First-principles data

Crystal; Symmetry; Case; Method; Remark; Result
rutile TiO₂; -; H-Mg pair (Hᵢ–Mg_Ti), charge 0, spin 1/2, about C1 symmetry, nucleus: O with 1 Mg at 2.09 Å and 2 Ti at 2.09 Å, with the most spin; r2SCAN on HSE06 geometries; "this charge is never the stable one; in a test radical the isotropic part was over 25% off the all-electron value"; "isotropic hyperfine parameter a for ¹⁷O -96.8 MHz; axial component of the ¹⁷O hyperfine tensor, (A∥ − A_iso)/2 -121 MHz"
H/Si(110) (1 ML, one H on each top Si); -; "O atom (bonded to Ru, and to Si of the surface; one of 2 alike) of intact adsorbed RuO4, adsorbate coverage of 0.80 per nm²"; HSE06 ΔSCF on r2SCAN+rVV10 geometries; "not checked against measurements; at best metastable, as a reacted form is lower; a bond of the surface opens; less sure, as electrons probably drifted into a level that the hole pulls down"; ΔBE(O 1s) vs. O bonded to Ru in RuO₄(g) -3.55 eV
amorphous oxide of Ga and Zn in the atomic ratio 1:1; -; "Zn atom (bonded to 4 O; to 5 O without the defect; 2.70 Å from the defect) at an O vacancy (charge +2; the missing O was bonded to 1 Ga and 3 Zn; nearest metals Ga at 2.2 Å, Zn at 2.7 Å, Zn at 2.8 Å, Zn at 2.8 Å and Zn at 3.1 Å)"; DFT-r2SCAN; "such values missed their lab check; a learned potential made the glass; includes a lasting rearrangement of the glass"; "zinc-67 quadrupolar coupling C_Q -16.8 MHz; asymmetry parameter η of the electric field gradient tensor 0.44"
cubic Mo₃Si; Pm3̄n; W on the Si site; DFT-r2SCAN; not checked against measurements; W impurity formation energy, referenced to bulk W and bulk Si 2.39 eV
hydroxylated α-Al2O3(0001), with 15.3 bridging OH per nm²; -; band of the O-H stretch of OH bonded to two Al (2 modes per cell) at the reacting site after the step O-SiMe3* + ZnEt2 → O-ZnEt* + SiMe3Et (earlier: SiMe3(NMe2) binds at O-H and loses NMe2 as HNMe2), 1.4 nm² cell; DFT-PBEsol; "such values missed their lab check in r2SCAN+rVV10; another conformer than in r2SCAN+rVV10; the product may have lower forms"; harmonic band position averaged over modes with intensities as weights 3766 cm^-1
AlF₃ surface species on a Ni₂Al₃(101̄1) slab with aluminum termination; -; -; r2SCAN+rVV10//rev-vdW-DF2; the same calculation in rev-vdW-DF2 missed its lab check on binding energies; "ΔG_ads (harmonic approximation, 200 °C, 10 Pa) -1.57 eV; ΔG_ads (harmonic approximation, 300 °C, 10 Pa) -1.31 eV; ΔG_ads (harmonic approximation, 400 °C, 10 Pa) -1.06 eV"
isolated Ir adatom on Mo(110) with a 0.5 ML (2×1) overlayer of O occupying threefold hollow sites; -; any adsorbate–surface reaction included; RPBE; "the same calculation in r2SCAN+rVV10 missed its lab check; may include a change of the surface itself; it reacts with the surface, and a lower structure may well be missing"; atomic binding energy to the surface, referenced to the atom in vacuum (positive if bound) 5.49 eV
P on Si's site near the interface of HfO2/SiO2 on Si(001); -; top interface SiO₂/Si(001), no. 1, 2.1 Å on the Si side; DFT-HSE06; "one site in one model; includes a wider rearrangement of the stack; this method missed its lab check"; thermodynamic charge-state transition energy (+1/0) from the top of the silicon valence band 0.65 eV
the gas-phase protolysis InF3 + CH3C(O)OH → In(CH3C(O)O)F2 + HF; -; -; r2SCAN-D4//ωB97X-D3(BJ); "the same calculation in ωB97M-V missed its lab check on activation energies; the saddle lies below the separated products"; ΔH‡(298 K) relative to separated reactants on the singlet surface -104.0 kJ/mol
Si₃H₈/C54-TiSi₂(111) (Si termination, C₆H₆ precoverage 1.7 nm⁻²); -; lateral cell area: 1.82 nm²; optB88-vdW//rev-vdW-DF2; "the same calculation in rev-vdW-DF2 missed its lab check on clean surfaces; a pose with a barely broken bond is lower; an adsorbed state may be short-lived; it may split as it lands; the clean surface's cell may differ in width; it binds differently on the clean surface"; change in adsorption energy relative to the clean surface (positive = weaker binding) -0.05 eV
the reaction Pt(acac)2(g) + 3/4 CH3CH(CH3)OH(g) → Pt(s) + 7/4 Hacac(g) + 3/4 CH3C(CH3)O(g) + 3/8 C2H4(g) + 1/2 CO(g); -; Hacac: acetylacetone (enol), acac: acetylacetonate; ωB97M-V with measured sublimation enthalpies; this method missed its lab check; ΔrH(298 K) -0.91 eV
low quartz (SiO₂); -; vacancy-S pair (V_Si–S_O), charge +1, spin 1/2, about C1 symmetry, nucleus: O with 1 S at 1.59 Å and 1 Si at 1.66 Å, 1.59 Å from the atom with the most spin; r2SCAN on HSE06 geometries; "this charge is never the stable one; in a test radical the isotropic part was over 25% off the all-electron value"; "isotropic hyperfine parameter a for ¹⁷O -6.46 MHz; axial component of the ¹⁷O hyperfine tensor, (A∥ − A_iso)/2 -11.4 MHz"
O vacancy with added H near the interface of amorphous Al₂O₃ on monolayer MoS₂; -; 1.5 angstroms inside the Al₂O₃ (amorphous) from interface 1; HSE06+D3(BJ); "one site in one model; the passivant doesn't stay bonded at the defect; its depth differs with its charge"; "net magnetic moment (spin only) in charge state +3 0.00 μ_B; distance from the H atom to its nearest bonded neighbor, O, in the +3 charge state 0.969 Å; IAO charge of the H atom, charge state +3 0.39 e"
monoclinic HfO₂; P2₁/c; C-Ba pair (C_O–Ba_Hf), charge +1, spin 1/2, on the O site with 3 Hf at a mean 2.08 Å, about C1 symmetry, nucleus: C with 2 O at 1.40 to 1.42 Å and 2 Hf at 2.37 to 2.46 Å, part of the defect and with the most spin; r2SCAN on HSE06 geometries; "this charge is never the stable one; in a test radical the isotropic part was over 25% off the all-electron value"; "carbon-13 contact hyperfine coupling 170 MHz; dipolar part of the ¹³C hyperfine interaction, (A∥ − A_iso)/2 71.2 MHz"
the reaction Si2H6* → SiH3SiH2* + H* on Si-terminated TaSi2(10-12) precovered with 7.9 CH3 per nm²; -; 1.53 nm² cell; r2SCAN+rVV10//rev-vdW-DF2; "the same calculation in rev-vdW-DF2 missed its lab check on clean surfaces' barriers; the surface itself rearranges; the layer rearranges into a higher form than its reference, and a lower one may exist; an adsorbed state may be short-lived; the layer has a lower arrangement that the search missed; the barrier may be too low, as DFT didn't follow the whole path"; Ea of the reverse step, with the products adsorbed apart as the reference 1.58 eV
the gas-phase protolysis RhF6 + CH3CH(CH3)OH → Rh(CH3CH(CH3)O)F5 + HF; -; -; transition-state theory with Eckart tunneling on ωB97M-V//ωB97X-D3(BJ); "this method missed its lab check on rates; in ωB97M-V at 300 °C it's limited by collisions, so only an upper bound; needs a change of spin, so may be far slower; overstated, as the saddle lies below the reactants"; "log10 P_rxn per collision at 100 °C, quartet path, k∞ limit 0.0; log10 P_rxn per collision at 200 °C, quartet path, k∞ limit 0.0; log10 P_rxn per collision at 300 °C, quartet path, k∞ limit 0.0; log10 P_rxn per collision at 400 °C, quartet path, k∞ limit 0.0"